{"compound": "Ga3TeSeS", "system": "sheet", "method": "r²SCAN", "ionisation energy [eV]": 5.88}
{"compound": "CuAlTe2", "system": "sheet", "method": "HSEsol", "ionisation energy [eV]": 5.11}